When gaseous 1-C6H12 (name: 1-hexene) is calculated with ωB97M-V//ωB97X-D3(BJ), the vertical ionization energy is 9.52 eV and the adiabatic ionization energy is 9.15 eV.
When an O atom (bonded to 3 In and 1 Zn; 3.42 Å from the defect) at an O vacancy holding one H (charge -1; as H on metal; the missing O was bonded to 3 In and 1 Zn; nearest metals In at 1.7 Å, In at 2.3 Å, In at 2.5 Å, In at 2.5 Å and Zn at 3.5 Å) in a-InZnO (In:Zn = 1:1) is calculated with LAK on r²SCAN geometries (remark: such values missed their lab check; a learned potential made the glass; it may ionize in a larger cell; metals trap two of the electrons, and in HSE06 such forms are almost never as stable as charge +1), the quadrupole coupling C_Q of ¹⁷O is -1.38 MHz.
When the H(i)-H(i) associate in zinc-blende Si0.5Ge0.5 (an ordered alloy, charge 0, C2v symmetry, local vibrational mode: the 2nd highest of 4, mainly a rattling of the whole H2 molecule) is calculated with RPBE at r²SCAN's lattice, the harmonic wavenumber (64-site cell, one k-point) is 720 cm-1.
We ran rev-vdW-DF2//r²SCAN+rVV10 on the reaction Hf(NMe2)4 → C8H23HfN4* + H* (by C-H scission; Hf(NMe2)4 = tetrakis(dimethylamido)hafnium) at a full inhibitor layer of 1,3-dimethylimidazol-2-ylidene (bound by IMe → C5H7N2* + ½ H2; 3.4 per nm²) on Cu (111), bare (1.48 nm² supercell) (remark: not checked against measurements; its electronic state is in doubt; the inhibitors move aside, over an unknown barrier) and found that its transition-state energy (relative to the separated reactants) is 1.38 eV and its activation barrier (from the adsorbed state) is 1.99 eV.
When a Si atom (bonded to 1 O at 1.64 Å, 2 N at 1.73 to 1.76 Å and 1 Si at 2.52 Å; 1.4 Å from the defect's centre; 5.0 Å into the amorphous Si4O5N2 from the interface) at an O vacancy (charge 0; 4.8 Å into the amorphous Si4O5N2 from the interface) in a stack of Si4O5N2 film on the Si(001) substrate is calculated with r²SCAN ΔSCF on HSE06 geometries (remark: atoms' shifts narrowly missed their lab check; one small model of the interface; the frozen core made Si's shifts 12% too large in test molecules), the core-level Si 2p binding-energy shift (relative to the same atom without the defect) is -0.70 eV.
When an O atom (bonded to 1 Ga and 2 Zn; 2.27 Å from the defect) at an O vacancy holding one H (charge +1; as H on metal; the missing O was bonded to 3 Ga and 1 Zn; nearest metals Ga at 2.1 Å, Zn at 2.2 Å, Ga at 2.4 Å, Ga at 2.5 Å and Ga at 3.1 Å) in low-density non-crystalline InGaZnO4 (mass density 5.53 g/cm³) is calculated with LAK on r²SCAN geometries (remark: such values missed their lab check; a learned potential made the glass; the structure isn't a minimum in HSE06), the quadrupole coupling C_Q of ¹⁷O is 4.40 MHz.
When SiGe (F-43m) with Bi on 3.12% of the Ge sites (7.3×10²⁰ cm⁻³) (ordered alloy, periodic array of neutral dopants, at the undoped r2SCAN lattice, no spin-orbit coupling) is calculated with r2SCAN meta-GGA (remark: not checked against measurements), the Fermi level above the conduction band edge (undoped host with as many electrons in jellium) is 0.234 eV.
We ran rev-vdW-DF2 on CH2CHC* → CHCHC* + H* on N/Ti-terminated TiN(100) (remark: not checked against measurements) and found that its reaction energy (each species adsorbed separately) is 1.00 eV.